1. atomic oxygen on the Ru monolayer supported on Ag(111): the mean of r²SCAN and BEEF-vdW O adsorption energy at 1/4 ML coverage -4.06 eV, E_ads(O) from 1/4 to 1/2 ML -3.46 eV, E(swapped) − E(unswapped) for the top two layers under oxygen 1.2 eV/atom
2. O* on +3%-strained Fe_ML/Re/Fe(110): the mean of r²SCAN and BEEF-vdW O adsorption energy at 1/4 ML coverage -3.47 eV, out-of-plane O vibration frequency at 1/4 monolayer 472 cm^-1, E(swapped) − E(unswapped) for the top two layers under oxygen 0.066 eV/atom
3. atomic oxygen on the Al monolayer supported on Rh(111): the mean of r²SCAN and BEEF-vdW O adsorption energy at 1/4 ML coverage -4.72 eV, E_ads(O) from 1/4 to 1/2 ML -4.60 eV, differential E_ad of O (θ from 1/2 to 1 ML) -4.73 eV, work function change at 1/4 ML 0.29 eV, out-of-plane O vibration frequency at 1/4 monolayer 481 cm^-1, E(swapped) − E(unswapped) for the top two layers under oxygen 1.0 eV/atom
4. O* on +2%-strained Al_ML/Ag/Al(111): r²SCAN (VASP, free layers: 2, k points: 12, layers: 4) O adsorption energy at 1/4 ML coverage -4.67 eV, E_ads(O) from 1/4 to 1/2 ML -5.03 eV
5. oxygen on a monolayer of Pd on Au(111): the mean of r²SCAN and BEEF-vdW O adsorption energy at 1/4 ML coverage -1.31 eV, E_ads(O) from 1/4 to 1/2 ML -0.96 eV, differential E_ad of O (θ from 1/2 to 1 ML) 0.28 eV, work function change at 1/4 ML 0.52 eV, out-of-plane O vibration frequency at 1/4 monolayer 381 cm^-1, E(swapped) − E(unswapped) for the top two layers under oxygen 0.32 eV/atom
6. O_ads on Ru(0001) covered with one monolayer of W (strain = +1%): RPA (VASP, free layers: 2, k points: 16, layers: 4) O adsorption energy at 1/4 ML coverage -4.18 eV
7. +6.5%-strained rhenium (0001) surface with adsorbed O atoms: r²SCAN (VASP, four layers) O adsorption energy at 1/4 ML coverage -4.10 eV
8. O* on Ag_ML/Au/Ag(111): BEEF-vdW (VASP, free layers: 2, k points: 12, layers: 4) O adsorption energy at 1/4 ML coverage -0.34 eV
9. O_ads on Rh(111) covered with one monolayer of Pd (strain = +3%): the mean of r²SCAN and BEEF-vdW O adsorption energy at 1/4 ML coverage -1.08 eV, E(swapped) − E(unswapped) for the top two layers under oxygen -0.10 eV/atom
10. +3%-strained scandium (0001) surface with adsorbed O atoms: RPA (GPAW, cutoff ev: 380, free layers: 2, layers: 4) O adsorption energy at 1/4 ML coverage -6.63 eV, E_ads(O) from 1/4 to 1/2 ML -6.65 eV
11. +2.5%-strained platinum (111) surface with adsorbed O atoms: RPA (GPAW, free layers: 2, layers: 4) O adsorption energy at 1/4 ML coverage -1.33 eV, E_ads(O) from 1/4 to 1/2 ML -0.91 eV
12. oxygen on Co(0001) at -2% strain: the mean of r²SCAN and BEEF-vdW O adsorption energy at 1/4 ML coverage -2.49 eV, E_ads(O) from 1/4 to 1/2 ML -1.52 eV, E(swapped) − E(unswapped) for the top two layers under oxygen 0.00 eV/atom
13. oxygen on Au(111) at +2% strain: BEEF-vdW (VASP, free layers: 3, k points: 12, layers: 6, spin orbit: False) O adsorption energy at 1/4 ML coverage -0.15 eV, out-of-plane O vibration frequency at 1/4 monolayer 314 cm^-1
14. O* on +2%-strained Al_ML/Mo/Al(111): r²SCAN (VASP, four layers) O adsorption energy at 1/4 ML coverage -4.38 eV, work function change at 1/4 ML -0.10 eV
15. atomic oxygen on the W monolayer supported on Os(0001): RPA (VASP, free layers: 2, k points: 12, layers: 4) O adsorption energy at 1/4 ML coverage -4.21 eV
16. O* on -2%-strained Y_ML/Sc/Y(0001): r²SCAN (our DFT code, four layers) O adsorption energy at 1/4 ML coverage -6.48 eV